DFT results

Task: estimate the DFT-PBE result for rhombohedral Zr3HfSe8 (R-3m).
Answer: N(E) within ~0.4 eV of EF 0.332 states/eV per atom